{"formula": "SrMg₆Si₄", "sg": "R3̄c", "xc": "r²SCAN, for the best-conducting or the mean polarisation", "remark": "above a zero of ε1 at 1.11 eV that is too damped to count", "energy of the lowest plasmon for the best-conducting or the mean polarisation [eV]": 13.25}
{"formula": "La₂CuGe₂", "sg": "C2/m", "xc": "r²SCAN", "volume [Å³/atom]": 23.8}
{"formula": "MgCoH₂", "sg": "P4/mmm", "xc": "r²SCAN", "formation energy [eV/atom]": -0.13}
{"formula": "Li3CrF6", "sg": "Pna21", "xc": "r²SCAN+U", "remark": "the magnetic order is undecided", "largest atomic moment [μB]": 2.40, "magnetisation [T]": 0.00, "lead of parallel spins over the best other order [meV per magnetic atom]": 0.0}